r2SCAN predicts that Zr4TiAl3 (space group Pmma) has a mean Bader atomic volume of zirconium of 18.8 Å³, a mean Bader atomic volume of titanium of 15.8 Å³ and a mean Bader atomic volume of aluminum of 22.1 Å³.